r²SCAN predicts that the (11-20) surface of MgLaNi2Si2 [P-3m1] (8.2 Å film) has an electron work function of 3.8 eV.
HSE gives tetragonal Nb2TaTiN4(110) surface [P4mm] (4.3 Å film) an electron work function of 2.6 eV.
r²SCAN+rVV10 gives a 2D sheet of rhombohedral VInCGe [R3m] (1 layer) (remark: doubtful) an electron work function of 3.9 eV.
BEEF-vdW gives orthorhombic PdIrSi2(110) surface [Pmc2_1] (9.0 Å film) an electron work function of 4.8 eV.
SOGGA predicts that the (100) surface of BaMn2Ge2 [I4/mmm] (8.1 Å film) has an electron work function of 3.4 eV.
GAM predicts that rhombohedral RhTeS2(11-20) surface [R-3m] (7.1 Å film) has an electron work function of 4.9 eV.
HSE predicts that hexagonal InAgTi(11-20) surface [P6_3/mmc] (9.3 Å film) has an electron work function of 4.5 eV.
HSE gives hexagonal ScSe(11-20) surface [P-6m2] (9.0 Å film) an electron work function of 3.1 eV.
r²SCAN+rVV10 predicts that orthorhombic BiMnO4(010) surface [Cmmm] (10.1 Å film) has an electron work function of 6.1 eV.
optB88-vdW gives tetragonal AgAuZr2(110) surface [P4mm] (4.9 Å film) an electron work function of 4.4 eV.
r²SCAN+SOC gives orthorhombic Mo3W2V3(100) surface [Immm] (7.7 Å film) an electron work function of 4.0 eV.
r²SCAN gives monoclinic PtTa5(110) surface [C2/m] (6.3 Å film) an electron work function of 3.9 eV.
GGA-PBEsol gives tetragonal Cu2NiFe(110) surface [P4mm] (5.3 Å film) an electron work function of 4.8 eV.
GGA-PBEsol gives the (100) surface of ErCrO3 [Pnma] (5.5 Å film) an electron work function of 3.9 eV.
r²SCAN predicts that tetragonal SnIn2ZnSr(100) surface [I4mm] (4.7 Å film) has an electron work function of 4.0 eV.
HSE predicts that trigonal Ir2HfSc2(11-20) surface [P-3m1] (4.5 Å film) has an electron work function of 3.5 eV.
HSE12s predicts that a (10-10) film of Sc3Pt2 (about 12 Å thick, with Pd for the outermost Pt) has an electron work function of 3.7 eV.
GGA-PBEsol predicts that a (0001)-cut slab of Sn3Ba (about 8 Å thick, with Ge for the outermost Sn) has an electron work function of 3.2 eV.
rVV10 gives a 2D sheet of Ti2CF2 MXene (1 layer) an electron work function of 4.9 eV.
GGA-PBEsol predicts that tetragonal ZnRuHf2(110) surface [P4/mmm] (13.6 Å film) has an electron work function of 4.3 eV.
r²SCAN gives tetragonal NbFeGe2(100) surface [P4/nmm] (7.2 Å film) (remark: doubtful) an electron work function of 4.4 eV.
vdW-DF2 predicts that the (001) surface of Rh4InSn6 [I-42m] (9.7 Å film) has an electron work function of 4.8 eV.
r²SCAN predicts that the (11-20) surface of CaVB4 [P6/mmm] (6.1 Å film) has an electron work function of 3.6 eV.
GGA-PBEsol gives a (11-20)-cut slab of NiPtO2 (about 7 Å thick (on the ordered crystal's own axes), with Hg for the outermost Ni) an electron work function of 4.4 eV.
r²SCAN predicts that orthorhombic AlGa2Ru3(100) surface [Cmmm] (4.2 Å film) has an electron work function of 4.6 eV.
MS-B86bl gives tetragonal Hf2Ge(101) surface [I4/mcm] (8.2 Å film) an electron work function of 3.4 eV.
HSE predicts that rhombohedral La2AsTe(11-20) surface [R-3m] (11.0 Å film) has an electron work function of 2.7 eV.
HSE12s predicts that the (101) surface of Ta5Cu4Ge4 [I4/m] (10.3 Å film) has an electron work function of 4.2 eV.
r²SCAN predicts that tetragonal Co3Ir2(110) surface [I4/mmm] (3.7 Å film) (remark: doubtful) has an electron work function of 5.0 eV.
GGA-PBEsol gives trigonal V3TiC2P2(11-20) surface [P3m1] (6.1 Å film) an electron work function of 4.3 eV.
r²SCAN+rVV10 predicts that the (100) surface of Rb2CrCl4 [I4/mmm] (12.4 Å film) has an electron work function of 3.5 eV.
HSE predicts that the (110) surface of SnCoGe [F-43m] (6.2 Å film) (remark: doubtful) has an electron work function of 4.7 eV.